DFT results

Calculations on Pd<sub>5</sub>CoFe<sub>6</sub>(001) surface (Immm, #71) (film thickness 16.8 Å) with DFT (PBEsol) yield a density of states within about 0.2 eV of the Fermi level of 0.760 states/eV per atom, a spin polarisation near the Fermi level of -62.78 % and a largest spin moment on one atom of 3.048 μB.

With BEEF-vdW, we obtain for Sn<sub>2</sub>Ir<sub>3</sub>Ti<sub>2</sub>(11-20) surface (R3m, #160) (film thickness 11.0 Å) a density of states within about 0.2 eV of the Fermi level of 0.427 states/eV per atom.

Calculations on BaRu2Ge2 (Fddd) with DFT (PBEsol) yield a density of states within about 0.2 eV of the Fermi level of 0.293 states/eV per atom.

Calculations on Sn<sub>5</sub>GaMg<sub>4</sub>(110) surface (P4/mmm, #123) (film thickness 9.4 Å) with HSE06 hybrid DFT (remark: doubtful) yield a density of states within about 0.2 eV of the Fermi level of 0.288 states/eV per atom.